Within r²SCAN+rVV10, cubic BN(110) is found to have a surface energy of 3.3 J/m2.
The (11-20) surface of hcp Re [P63/mmc] was studied in GGA-PBE, where its surface energy equals 3.1 J/m2.
Ba4AuGaSn2(001) [Amm2] was studied in r²SCAN+rVV10, where its surface energy equals 0.4 J/m2.
HgCd2Br4Cl2(01-15) [R-3m] was studied in r²SCAN+rVV10, where its surface energy equals 0.3 J/m2.
Within r²SCAN, the (10-17) surface of NaTaN2 [R-3m] is found to have a surface energy of 1.1 J/m2.
Within r²SCAN, ScAl3C3(0001) [P6_3/mmc] is found to have a surface energy of 2.6 J/m2.
BaInGeH(0001) [R-3m] was studied in r²SCAN+rVV10, where its surface energy equals 0.4 J/m2.
Hf2N2Te(001) [Immm] (alternative termination) was studied in r²SCAN+rVV10 (remark: may be polar), where its surface energy equals 1.6 J/m2.
The (102) surface of VMn [P4/nmm] (no spin) was studied in GGA-PBE, where its surface energy equals 2.9 J/m2.
The (101) surface of BaAl4 [I4/mmm] was studied in GGA-PBE, where its surface energy equals 0.8 J/m2.
Within r²SCAN, DyBeSi(10-12) [P6_3/mmc] is found to have a surface energy of 1.6 J/m2.
Within GGA-PBE, ThRh2(10-12) [P6_3/mmc] is found to have a surface energy of 1.3 J/m2.
Within r²SCAN, K3W2Co4As6(001) [C2/m] (alternative termination) is found to have a surface energy of 0.7 J/m2.
NiSi3As(0001) [P-3m1] (different surface termination, without spin polarization) was studied in r²SCAN, where its surface energy equals 0.0 J/m2.
Within r²SCAN, ZrP2(111) [Pnma] is found to have a surface energy of 1.2 J/m2.
The (010) surface of Nb3Os2CuSn3 [Cc] was studied in r²SCAN, where its surface energy equals 2.0 J/m2.
Within r²SCAN+rVV10, TlPb2Cl7(100) [C2/m] is found to have a surface energy of 0.1 J/m2.
Hf2Se(001) [C2/m] was studied in r²SCAN+rVV10, where its surface energy equals 0.8 J/m2.
TiRe4OsN2(0001) [P-6m2] (alternative termination) was studied in r²SCAN, where its surface energy equals 3.1 J/m2.
Within r²SCAN, the (110) surface of YRhSi3 [I4mm] is found to have a surface energy of 1.4 J/m2.
Within r²SCAN, TaMoAs2S4(001) [P2/m] is found to have a surface energy of 0.0 J/m2.
Within r²SCAN+rVV10, the (103) surface of CdBr [I4/mmm] (remark: perhaps lowered by a distortion) is found to have a surface energy of 0.2 J/m2.
Within r²SCAN+rVV10, TlSc2InS4(0001) [R-3m] is found to have a surface energy of 0.2 J/m2.
LiAgO2(100) [I4_122] was studied in r²SCAN+rVV10, where its surface energy equals 1.3 J/m2.
Within r²SCAN+rVV10, CsYZn2Se4(0001) [P-3m1] is found to have a surface energy of 0.5 J/m2.
Within r²SCAN, Pd3Pb(111) [Pm-3m] is found to have a surface energy of 1.1 J/m2.
Within r²SCAN, IrGa(110) [P2_13] is found to have a surface energy of 1.9 J/m2.
The (21-30) surface of Pt5Ga [P63/mcm] was studied in r²SCAN, where its surface energy equals 1.5 J/m2.
SrNi2(311) [Fd-3m] (without spin polarization) was studied in GGA-PBE, where its surface energy equals 0.8 J/m2.
The (010) surface of ThSi [Cmcm] was studied in GGA-PBE, where its surface energy equals 1.2 J/m2.
Within r²SCAN, the (0001) surface of Mg2Ni3Si [R-3m] (no spin) is found to have a surface energy of 1.9 J/m2.
The (103) surface of CsNiAs [Pnma] was studied in r²SCAN, where its surface energy equals 0.3 J/m2.